{"compound": "bare rutile TiO2(110)", "system": "ordered monolayer of the sulfonic acid C6H6O3S (R-SO3H → RSO3* + H*, R = phenyl, H* on a surface anion)", "method": "rev-vdW-DF2", "remark": "not checked against measurements; sensitive to the slab's thickness; a small difference, which magnifies errors", "reaction energy per additional molecule as coverage goes from 2.61 to 3.49 nm⁻² (negative if favourable) [eV]": -1.3}
{"compound": "zinc-blende ZnS", "space_group": "F-43m", "system": "Cr on Zn's site, in its lowest form at each charge", "method": "r²SCAN", "remark": "not checked against measurements", "ε(-/0) − Ev [eV]": 2.12, "pressure coefficient of ε(0/-1) − EV [meV/GPa]": -2, "pressure coefficient of the (0/-1) transition level relative to the conduction band, as depth below the CBM [meV/GPa]": 61, "experimental value": "ZnS (phase not stated): defect level above the valence band = 2.78 eV (for Cr, single acceptor (0/-), optical value)"}
{"compound": "amorphous Al2O3 on amorphous InGaZn4O7", "system": "O vacancy (charge 0; 1.4 Å into the amorphous InGaZn4O7 from the interface; nearest its centre are Zn at 1.7 Å, Zn at 1.8 Å and In at 2.2 Å) in a stack", "method": "PBEsol on HSE06 geometries", "remark": "atoms' shifts narrowly missed their lab check; one small model of the interface", "defect-induced initial-state O 1s CLS of a single atom at 2.9 Å from the centre of the defect [eV]": 0.18, "initial-state contribution to the defect-induced O 1s binding-energy shift ΔEB of an individual atom 3.1 Å from the defect center (algebraically lower of 2 distinct shifts at that distance) [eV]": 0.02, "initial-state O 1s core-level shift (CLS) in binding energy due to the defect for a single atom at 3.1 Å from its centre (higher in value of 2 inequivalent sites there) [eV]": 0.21, "initial-state contribution to the defect-induced O 1s binding-energy shift ΔEB of an individual atom 3.2 Å from the defect center (algebraically lower of 2 distinct shifts at that distance) [eV]": -0.08, "initial-state O 1s core-level shift (CLS) in binding energy due to the defect for a single atom at 3.2 Å from its centre (higher in value of 2 inequivalent sites there) [eV]": 0.05, "defect-induced initial-state Al 2p CLS of a single atom at 3.3 Å from the centre of the defect [eV]": 0.06}
{"compound": "P migration along a Σ3 [1-10](112) symmetric tilt boundary of bcc-Mo", "method": "r²SCAN", "remark": "this method missed its lab check", "energy of P in the substitutional position above its ground-state configuration there [eV]": 0.00, "relative energy of the substitutional P–vacancy pair on Mo sites, referenced to the most stable P state there [eV]": 2.33, "excess energy of interstitial or interstitialcy P over the most favorable P state there [eV]": 1.91}
{"compound": "amorphous Ta2O5", "system": "reaction Ta-O + HCl → Ta-Cl + H-O of one molecule with one Ta-O bond, at one 1.89 Å bond picked for a low transition state, with the attacked Ta bonded to 5 O, and the leaving O to 2 Ta at an angle of 160° to the bond, at the transition state", "method": "r2SCAN+rVV10", "remark": "a learned potential made the glass; the attacked bond doesn't fully break; a higher saddle may lie on the way", "net atomic charge on the attacked Ta (Bader) [e]": 2.92, "QTAIM charge of the leaving O atom [e]": -1.22, "Bader charge on the Cl atom of the molecule [e]": -0.61, "net Bader charge on the transferring H [e]": 0.53}
{"compound": "bare Si0.5Ge0.5(100), with buckled dimers (p(2×2))", "system": "surface Ge atom (bonded to 2 Si and Ge, and to Si of the adsorbate; 0.5 Å below the adsorbate-free surface's top heavy atom) beside reacted Si2Cl6 (split into Cl5Si2 (on Ge) and Cl (on Si)), coverage 0.82 per nm²", "method": "r2SCAN on r2SCAN+rVV10 geometries", "remark": "one random arrangement of the alloy; other products may be lower", "Bader charge on Ge in the ground state [e]": -0.25, "atoms-in-molecules (AIM) charge on Ge with the core vacancy present and its charge counted [e]": -0.90}
{"compound": "MgZnO2:Al (space group Pmc2₁) with Al substituting 6.25% of Zn, [Al_Zn] = 1.3×10²¹ cm⁻³", "system": "ordered alloy, periodic array of neutral dopants, at the undoped r2SCAN lattice, site symmetry m", "method": "r²SCAN", "remark": "not checked against measurements", "average first-shell distance around aluminum [Å]": 1.793, "smallest interatomic separation between Al and its nearest neighbors (NN) [Å]": 1.789, "longest first-neighbour distance around the aluminum atom [Å]": 1.797, "Al off-center displacement [Å]": 0.01, "average first-shell distance around the replaced atom in the undoped lattice [Å]": 1.982}
{"compound": "amorphous Al2O3 surface at a coverage of 7.2 OH per nm²", "system": "C atom (bonded to 3 H and N; one of 4 alike) of intact adsorbed Zr(NEtMe)4, coverage 0.45 per nm²", "method": "HSE06 ΔSCF on r2SCAN+rVV10 geometries", "remark": "not checked against measurements; one small patch, and a learned potential made the glass; the surface is metastable, as it has a lower form; at best metastable, as a reacted form is lower; a bond of the surface opens", "C 1s core-level binding-energy shift relative to C bonded to 3 H and N in gaseous Zr(NEtMe)4, averaged over 4 such atoms [eV]": -0.24}
{"compound": "C-site vacancy close to the SiO2/4H-SiC interface, model 3 with SiO2 on both polar faces", "system": "0.7 Å into the 4H-SiC from interface 2, the C face, (000-1), of 4H-SiC against SiO2, at a site bonded to 4 Si", "method": "HSE06", "remark": "one site in one model; the defect moves or rebonds away from this site; includes a wider rearrangement of the stack; not converged with the cell's size; this method missed its lab check", "position of the +2/0 charge transition level relative to the valence-band maximum of 4H-SiC [eV]": 1.05, "E_CBM − ε(+2/0) in 4H-SiC [eV]": 2.09, "(+2/0) charge transition level above the VBM of amorphous SiO2 [eV]": 3.69, "thermodynamic transition level (+2/0), energy below the conduction band minimum of amorphous SiO2 [eV]": 3.78}
{"compound": "amorphous In-Ga-O with In:Ga = 1:1", "system": "O atom (bonded to 3 Ga; 3.45 Å from the defect) at an O vacancy (charge 0; the missing O was bonded to 1 In and 2 Ga; nearest metals Ga at 1.5 Å, Ga at 1.7 Å, In at 2.3 Å, In at 3.5 Å and In at 3.6 Å)", "method": "r²SCAN", "remark": "such values missed their lab check; a learned potential made the glass", "oxygen-17 quadrupolar coupling C_Q [MHz]": 3.15, "asymmetry parameter η of the electric field gradient tensor": 0.84}
{"compound": "hydroxylated monoclinic ZrO2(-111) surface (4.5 bridging OH/nm²)", "system": "O atom (bonded to S) of intact adsorbed MeSO3H, coverage 0.75 per nm²", "method": "HSE06 ΔSCF on r2SCAN+rVV10 geometries", "remark": "its lab check passed, but had no case like this; at best metastable, as a reacted form is lower; a bond of the surface opens", "O 1s BE (vs. E_vac of the adsorbate-free surface, one-point calibration to experiment) [eV]": 537.00, "O 1s core-level shift with respect to the substrate line [eV]": 2.37}
{"compound": "amorphous In-Ga-Zn oxide (In:Ga:Zn = 2:1:3)", "system": "O atom (bonded to 3 In and 1 Zn at 1.91 to 2.22 Å), defect-free, quenched sample 4", "method": "LAK on r2SCAN geometries", "remark": "such values missed their lab check; a learned potential made the glass", "oxygen-17 quadrupolar coupling C_Q [MHz]": 1.83}
{"compound": "Al7BN8", "space_group": "Cm, monoclinic", "system": "Mn_i defect, an ordered alloy, with the pure elements as reservoirs", "method": "r2SCAN with HSE06 band edges", "remark": "a lower state may be missing; not checked against measurements", "formation energy with the Fermi level at midgap [eV]": 2.38, "favoured charge state with the Fermi energy at the middle of the band gap [e]": 1}
{"compound": "(Mg, Hf) co-doped layered hexagonal GaN with 16.7% Mg and 16.7% Hf on the cation sites, layers held flat", "system": "clamped to the wurtzite phase's (0001) plane at 0% biaxial strain, one quasi-random Ga32Mg8Hf8N48 cell", "method": "r2SCAN+rVV10", "remark": "not checked against measurements", "unit-cell parameter a [Å]": 3.278, "c-axis lattice constant [Å]": 4.875}
{"compound": "hydroxylated (010) surface of β-Ga2O3 with OH densities of 5.8 nm⁻² (terminal) and 5.8 nm⁻² (bridging)", "system": "O atom (bonded to C, and to Ga of the surface; accepting an H bond from O) of intact adsorbed HCOOH, coverage 0.73 per nm²", "method": "PBEsol ΔSCF on r2SCAN+rVV10 geometries", "remark": "not checked against measurements; partly dissociated, with a bond stretched by over 18%; at best metastable, as a reacted form is lower", "O 1s core-level shift (CLS) from the line of O bound to C in gas-phase HCOOH [eV]": -1.15}
{"compound": "wurtzite ZnO doped with 8.33% Cd on the cation sites", "system": "(0001) film at +3% biaxial strain, one quasi-random Zn44Cd4O48 cell", "method": "PBEsol", "remark": "not checked against measurements; the gap is narrow, which makes responses unsure", "electromechanical coupling coefficient k_t² [%]": 16.3}